DFT results

Formula; Space group; Case; Method; Remark; Result; lab value
monoclinic Al2ZnGeN4; Pm; -; LMBJ; -; calculated minimum direct band gap 2.490 eV; -
Sn3TeSe5; R3; +1.5% biaxial strain in the (0001) plane; DD-r²SCANH; -; calculated minimum direct band gap 1.126 eV; -
rhombohedral WHfAg2O6; R-3; -; hybrid DFT (HSE06); -; "calculated minimum direct band gap 3.214 eV; reciprocal of the direction-averaged inverse hole effective mass 2.096 m_0; VRH shear modulus G 79.00 GPa; VRH Young's modulus 205.9 GPa; stiffness matrix element C11 285.2 GPa; stiffness matrix element C12 97.63 GPa"; -
GeS2; I-42d; at 4 GPa; evGW@r²SCAN; -; calculated minimum direct band gap 3.987 eV; -
orthorhombic WHf3O8; Immm; lattice parameters set to Ir3WO8 values; HSE12; doubtful; calculated minimum direct band gap 1.122 eV; -
MgCd4Te5; R3m; +2.25% uniaxial strain along [1-100]; HSEsol+SOC; -; calculated minimum direct band gap 1.247 eV; -
tetragonal CdMgS2; I41/amd; -; B3PW91; -; calculated minimum direct band gap 2.843 eV; -
rocksalt BaO; -; P = 2 GPa; DFT (r2SCAN); -; calculated minimum direct band gap 2.285 eV; BaO (NaCl type, Fm-3m) at ambient pressure: smallest direct gap = 3.98 eV (single crystal, 2 K, direct gap at X point)
Na3H2At; I4/mmm; +2% biaxial strain in the (001) plane, other dimensions held; hybrid DFT (HSE06); -; calculated minimum direct band gap 4.366 eV; -
beta-Ga2O3; C2/m; -2.4% biaxial strain in the (100) plane; DFT (PBEsol); -; calculated minimum direct band gap 2.326 eV; unstrained Ga2O3 (β, C2/m): smallest direct gap = 4.9 eV (ARPES)
tetragonal PbMgK2Te4; I-42m; -; DFT (r2SCAN); -; calculated minimum direct band gap 0.525 eV; -
BiGaO3; R3c; on the lattice of BiAlO3; DD-RSH-CAM; -; calculated minimum direct band gap 4.980 eV; -
CsBiSTe; R3m; -; DFT-LDA; -; calculated minimum direct band gap 1.352 eV; -
tetragonal In3NaP2S2; P-4m2; -; v2-sregTM; -; calculated minimum direct band gap 1.162 eV; -
monoclinic Mg3RbKGeP4; P2; -2.4% axial strain in the [001] direction; mBJ; -; calculated minimum direct band gap 2.103 eV; -
rhombohedral TaLi7O6; R3; -; r²SCAN50+SOC; -; calculated minimum direct band gap 9.720 eV; -
orthorhombic Al2GaB2As5; Imm2; -; HSE12; -; calculated minimum direct band gap 1.376 eV; -
tetragonal Li4Rb2KCsTe4; I4mm; -; ωB97X; -; calculated minimum direct band gap 7.128 eV; -
orthorhombic Pb3BaTe4; Cmmm; -; MN15; -; calculated minimum direct band gap 2.631 eV; -
ZnO2; Pa-3; -3% biaxial strain in the (001) plane; hybrid DFT (HSE06); -; calculated minimum direct band gap 4.541 eV; -
orthorhombic SiS2; Ibam; -; DSH; -; calculated minimum direct band gap 5.173 eV; -
Na2SiSeO6; R3; +0.75% biaxial strain in the (11-20) plane; hybrid DFT (HSE06); -; "calculated minimum direct band gap 5.217 eV; elastic strain energy 0.623 meV/atom; ⟨σ_∥⟩ (tension positive) 1.620 GPa"; -
tetragonal BiKF4; P4/mmm; -; SCAN; -; calculated minimum direct band gap 5.320 eV; -
tetragonal AlCu2BSe4; I-4; ε = +3% along [001], all other strain components zero; evGW0@PBEsol; -; calculated minimum direct band gap 2.257 eV; -
trigonal AgYTe2; P3m1; -; DFT (PBEsol); -; calculated minimum direct band gap 1.513 eV; -
monoclinic NaHClBr; Cm; -0.75% isotropic strain within the (100) plane; mTASK; -; calculated minimum direct band gap 7.875 eV; -
trigonal Ga6PAs4Sb; P3m1; -; hybrid DFT (HSE06); -; calculated minimum direct band gap 0.388 eV; -
Mg3AlGaO6; R3m; -; hybrid DFT (HSE06); -; "calculated minimum direct band gap 4.853 eV; reciprocal of the direction-averaged inverse hole effective mass 3.515 m_0"; -
rhombohedral AlScCO; R-3m; -; WC; -; calculated minimum direct band gap 1.215 eV; -
tetragonal Sn2HgMgP4; I-4; -0.8% axial strain in the [001] direction; DD-RSH-CAM; -; calculated minimum direct band gap 1.255 eV; -
cubic ZrSiO4; F-43m; -; r²SCANh; -; calculated minimum direct band gap 6.236 eV; -
monoclinic Ba2OBrI; C2/m; -; MN15-L; -; calculated minimum direct band gap 2.743 eV; -